DFT results

Y2WO6 (I-42m); r2SCAN meta-GGA; ρ 5.92 g/cm^3; ΔE vs. competing phases 110 meV atom⁻¹; energy of cohesion 6.91 eV/atom; vs experiment: Y2WO6 (P21/m): density 6630 kg/m³
Cd5TeS4 (P3m1); r²SCAN+rVV10; ρ 5.07 g/cm^3; ΔE vs. competing phases 31 meV atom⁻¹; energy of cohesion 2.85 eV/atom
Ni3Mo2O11Te (C2/m); r²SCAN+U; ρ 5.40 g/cm^3; ΔE vs. competing phases -4 meV atom⁻¹
Ce2Ru2In (Cmmm); r2SCAN meta-GGA; ρ 8.92 g/cm^3; ΔE vs. competing phases 84 meV atom⁻¹; energy of cohesion 5.08 eV/atom; N(EF) 0.92 per eV per atom
Mn2CoGe (Imm2); r2SCAN meta-GGA; ρ 7.63 g/cm^3; ΔE vs. competing phases 92 meV atom⁻¹; energy of cohesion 3.89 eV/atom; N(EF) 0.56 per eV per atom
Mg2Al2S5 (P-3m1); r²SCAN+rVV10; ρ 2.44 g/cm^3; ΔE vs. competing phases 29 meV atom⁻¹; energy of cohesion 4.39 eV/atom
Zn22Ni3 (C2/m); r2SCAN meta-GGA; ρ 7.89 g/cm^3; ΔE vs. competing phases -1 meV atom⁻¹; energy of cohesion 1.99 eV/atom; N(EF) 0.16 per eV per atom
Zn9Ni2Y3 (Immm); r2SCAN meta-GGA; ρ 6.89 g/cm^3; ΔE vs. competing phases 35 meV atom⁻¹; energy of cohesion 2.87 eV/atom; N(EF) 0.59 per eV per atom
Al5CoMn (Cmcm); r2SCAN meta-GGA; ρ 4.21 g/cm^3; ΔE vs. competing phases 14 meV atom⁻¹; energy of cohesion 4.02 eV/atom; N(EF) 0.31 per eV per atom
rock-salt ScAs; r2SCAN meta-GGA; ρ 4.85 g/cm^3; energy of cohesion 5.04 eV/atom; N(EF) 0.107 per eV per atom; vs experiment: cohesive energy 945 kJ/mol (heats of formation)
BeB2C2 (Pmmn); r²SCAN+rVV10; ρ 2.34 g/cm^3; ΔE vs. competing phases 12 meV atom⁻¹; energy of cohesion 6.53 eV/atom
B18H16S2 (P2_1/c); r2SCAN meta-GGA; ρ 1.12 g/cm^3; ΔE vs. competing phases 68 meV atom⁻¹; energy of cohesion 4.40 eV/atom
Rb2VOF5 (Imm2); r²SCAN+U; ρ 2.74 g/cm^3; ΔE vs. competing phases 51 meV atom⁻¹
NiTaSi (Pnma); r2SCAN meta-GGA; ρ 11.19 g/cm^3; ΔE vs. competing phases -48 meV atom⁻¹; energy of cohesion 6.47 eV/atom; N(EF) 0.53 per eV per atom
TiPb9O11 (P4); r²SCAN+rVV10; ρ 9.11 g/cm^3; ΔE vs. competing phases 64 meV atom⁻¹; energy of cohesion 4.58 eV/atom
AlLiGeS4 (I-4); r2SCAN meta-GGA; ρ 2.54 g/cm^3; ΔE vs. competing phases 9 meV atom⁻¹; energy of cohesion 3.99 eV/atom
Be2PN3 (Cmc2_1); r²SCAN+rVV10; ρ 3.24 g/cm^3; ΔE vs. competing phases -170 meV atom⁻¹; energy of cohesion 5.51 eV/atom
NiFeS4 (P21/c); r2SCAN meta-GGA; ρ 4.74 g/cm^3; ΔE vs. competing phases 14 meV atom⁻¹; energy of cohesion 3.98 eV/atom
TiYSbO6 (P312); r2SCAN meta-GGA; ρ 5.23 g/cm^3; ΔE vs. competing phases 20 meV atom⁻¹; energy of cohesion 6.00 eV/atom
K2NHS2O6 (C2/c); r2SCAN meta-GGA; ρ 2.52 g/cm^3; ΔE vs. competing phases 55 meV atom⁻¹; energy of cohesion 4.16 eV/atom; vs experiment: density 2.515 g/cm³
Ti2SnO6 (P-31m), no spin; r2SCAN meta-GGA; ρ 5.32 g/cm^3; energy of cohesion 6.09 eV/atom
double perovskite ZnSr2TeO6 (I4/m); r2SCAN meta-GGA; ρ 6.14 g/cm^3; ΔE vs. competing phases 6 meV atom⁻¹; energy of cohesion 4.67 eV/atom
CaCoIn5 (P4/mmm); DFT (PBEsol); ρ 7.31 g/cm^3; ΔE vs. competing phases 20 meV atom⁻¹; N(EF) 0.41 per eV per atom
Heusler Au2ZrIn (Fm-3m), no spin; r2SCAN meta-GGA; ρ 12.84 g/cm^3; energy of cohesion 4.26 eV/atom; N(EF) 0.307 per eV per atom
double perovskite NbYSr2O6; r2SCAN meta-GGA; ρ 5.34 g/cm^3; energy of cohesion 6.49 eV/atom
Ga2Mg2Te5 (P-3m1); r²SCAN+rVV10; ρ 5.14 g/cm^3; ΔE vs. competing phases 26 meV atom⁻¹; energy of cohesion 3.12 eV/atom
Hf4TiC5 (R-3m); r2SCAN meta-GGA; ρ 11.34 g/cm^3; ΔE vs. competing phases 29 meV atom⁻¹; energy of cohesion 7.86 eV/atom; N(EF) 0.12 per eV per atom
CrS (P63/mmc); r2SCAN meta-GGA; ρ 4.37 g/cm^3; ΔE vs. competing phases 27 meV atom⁻¹; energy of cohesion 4.09 eV/atom; N(EF) 0.40 per eV per atom; vs experiment: density 4.85 g/cm³ (hexagonal); CrS (phase not stated): cohesive energy 824 kJ/mol (heats of formation)
LaGe (Cmcm); r2SCAN meta-GGA; ρ 6.50 g/cm^3; ΔE vs. competing phases -11 meV atom⁻¹; N(EF) 0.62 per eV per atom
tetragonal Nb4N3; DFT (PBEsol); ρ 8.41 g/cm^3; ΔE vs. competing phases 48 meV atom⁻¹; N(EF) 0.40 per eV per atom; vs experiment: NbN0.75 (alloy, γ, I4/mmm): density 8.32 g/cm³ (pycnometric)
GaCu8 (I4/mmm); r2SCAN meta-GGA; ρ 9.08 g/cm^3; ΔE vs. competing phases 5 meV atom⁻¹; energy of cohesion 3.82 eV/atom; N(EF) 0.30 per eV per atom
Y2FeAl4Ge2 (I4/mmm); r2SCAN meta-GGA; ρ 4.84 g/cm^3; ΔE vs. competing phases -19 meV atom⁻¹; energy of cohesion 4.48 eV/atom; N(EF) 0.36 per eV per atom